Computed values

1. ZrMoCN [#160]: PET-MAD-S 1.6 (machine-learned potential) bulk modulus 265 GPa
2. Zr2MnAg [P4/mmm], at 7.5 GPa: r2SCAN meta-GGA D(E) averaged from about 0.2 eV below to about 0.2 eV above EF 0.795 states/eV per atom, average electron speed at the Fermi level 3.832 10⁵ m/s